Q: What does DD-PBE0 on HSE06 geometries give for a pair made of an yttrium-for-lanthanum substitution and an oxygen vacancy in hexagonal La2O3 (P-3m1, No. 164) (charge +1, spin 1/2, on the O site with 6 La at a mean 2.73 Å, about Cs symmetry, nucleus: La with 6 O at 2.31 to 2.76 Å, 3.89 Å from the atom with the most spin, mean of 2 alike) (remark: the isotropic part lacks core polarization)?
A: The ¹³⁹La isotropic hyperfine coupling constant is 121 MHz and the lanthanum-139 axial hyperfine parameter b (with A∥ = a + 2b) is 19.9 MHz.

Q: What does PBEsol on HSE06 geometries give for a pair made of a lanthanum-for-zirconium substitution and a titanium-for-zirconium substitution in baddeleyite (O2Zr) (charge 0, spin 1/2, about C1 symmetry, nucleus: La with 7 O at 2.24 to 2.50 Å, part of the defect, 4.49 Å from the atom with the most spin) (remark: a lower, rearranged state exists; the isotropic part lacks core polarization)?
A: The ¹³⁹La isotropic hyperfine coupling constant is 51.2 MHz and the lanthanum-139 axial hyperfine parameter b (with A∥ = a + 2b) is 18.2 MHz.

Task: estimate the HSE06 result for a pair made of a lanthanum-for-hafnium substitution and a zirconium-for-hafnium substitution in monoclinic HfO2 (P21/c, No. 14) (charge +1, spin 1, about C1 symmetry, nucleus: La with 7 O at 2.31 to 2.42 Å, part of the defect, 2.34 Å from the atom with the most spin) (remark: the isotropic part lacks core polarization).
Answer: ¹³⁹La isotropic hyperfine coupling constant 93.5 MHz and lanthanum-139 axial hyperfine parameter b (with A∥ = a + 2b) -17.2 MHz

Q: What does r²SCAN on HSE06 geometries give for a pair made of a lanthanum-for-zirconium substitution and an oxygen vacancy in zircon (O4SiZr) (charge -2, spin 1/2, about Cs symmetry, nucleus: La with 7 O at 2.33 to 2.60 Å, part of the defect, 3.49 Å from the atom with the most spin) (remark: hardly checked against measurements for such a metal; the isotropic part lacks core polarization)?
A: The ¹³⁹La isotropic hyperfine coupling constant is -12.8 MHz and the lanthanum-139 axial hyperfine parameter b (with A∥ = a + 2b) is -7.00 MHz.